First-principles data

- Mn2SrSi2 (I4/mmm): PBE net spin moment 0.00 μB/atom